{"formula": "InMgBa2", "sg": "Imm2, no. 44", "xc": "DFT-r2SCAN", "highest-frequency In NQR line [MHz]": 17.6}
{"formula": "AuKCl4", "sg": "P2_1/c, no. 14", "xc": "r2SCAN+rVV10", "highest-frequency K NQR line [MHz]": 0.583}